{"compound": "Lu3GaSiGe3O14", "space_group": "No. 12", "method": "r2SCAN meta-GGA", "mean Lu–neighbor distance (2 nearest neighbors) [angstrom]": 2.179, "mean Ga–neighbor distance (2 nearest neighbors) [angstrom]": 1.846}
{"compound": "LaYLuF3Br6", "space_group": "No. 8", "method": "r2SCAN+D3(BJ)", "mean Lu–neighbor distance (2 nearest neighbors) [angstrom]": 2.120, "mean La–neighbor distance (2 nearest neighbors) [angstrom]": 2.297}